First-principles data

| Compound | Space group | Case | Theory | Remark | Isotropic hyperfine parameter a for zirconium-91 [MHz] |
|---|---|---|---|---|---|
| monoclinic ZrO2 | P21/c | Ga on Zr's site next to Nb on Zr's site, charge +1, spin 1/2, about C1 symmetry, nucleus: Zr with 7 O at 2.04 to 2.31 Å, 2.31 Å from the atom with the most spin | r2SCAN on HSE06 geometries | a lower, rearranged state exists; the isotropic part is numerically unsure by about 3 MHz; the isotropic part lacks core polarization; in a test radical the isotropic part was over 25% off the all-electron value | 8.79 |